At the level of a mean-field microkinetic model on optB88-vdW//rev-vdW-DF2 (worse than guessing on published processes), thermal ALD of Ni on Ni(111) from NiCp2, then HI, then H2 (doses: 10 Pa for 2 s then 100 Pa for 10 s then 100 Pa for 10 s, with 5 s purges) (remark: this model missed its lab check; the model has no sink for the precursor's carbon, so any that stays limits growth) shows a low-temperature edge of the ALD window for temperatures scanned from 50 to 400 °C of 275 °C.